Computed values

Crystal & System & Method & Remark & Result \\
\hline
the reaction RuO(C6H6)* → RuO* + C6H6* on Ru(0001) & - & harmonic transition-state theory on rev-vdW-DF2 & this method missed its lab check on barriers; an adsorbate's ring lies on the surface, and has nearly left its metal & log10 of the forward rate constant in s⁻¹ (200 °C) 10.0; log10 of the forward rate constant in s⁻¹ (300 °C) 10.5; log10 of the forward rate constant in s⁻¹ (400 °C) 10.9 \\
dissociation of adsorbed CH3OH into adsorbed CH2OH and H on F-precovered Mo(321) (10.8 F atoms per nm²) & A = 1.11 nm² & harmonic transition-state theory on rev-vdW-DF2 & this method missed its lab check on clean surfaces' barriers & log10 of the forward rate constant in s⁻¹ (200 °C) 2.8; log10 of the forward rate constant in s⁻¹ (300 °C) 4.6; log10 of the forward rate constant in s⁻¹ (400 °C) 5.8; log10 of the backward rate constant in s⁻¹ (300 °C, per site at unit coverages) 8.6; log10 of the reaction probability per collision from the gas (300 °C, if the layer doesn't block it) -7.7 \\
reaction Co(tmeda)* → Co* + tmeda* on Co/Si-terminated CoSi2(110) & tmeda: tetramethylethylenediamine & harmonic transition-state theory on optB88-vdW//rev-vdW-DF2 & the same calculation in rev-vdW-DF2 missed its lab check on barriers; the saddle is mainly another motion than the bond's breaking & log10 of the forward rate constant in s⁻¹ (200 °C) 7.5; log10 of the forward rate constant in s⁻¹ (300 °C) 8.4; log10 of the forward rate constant in s⁻¹ (400 °C) 9.1; log10 of the backward rate constant in s⁻¹ (300 °C, per site at unit coverages) 3.5 \\
reaction AlCpI* → Al(Cp)* + I* on Al/Cu-terminated θ-CuAl2(101) & - & harmonic transition-state theory on optB88-vdW//rev-vdW-DF2 & the same calculation in rev-vdW-DF2 missed its lab check on barriers & log10 of the forward rate constant in s⁻¹ (200 °C) 10.6; log10 of the forward rate constant in s⁻¹ (300 °C) 11.0; log10 of the forward rate constant in s⁻¹ (400 °C) 11.2; log10 of the backward rate constant in s⁻¹ (300 °C, per site at unit coverages) 8.7 \\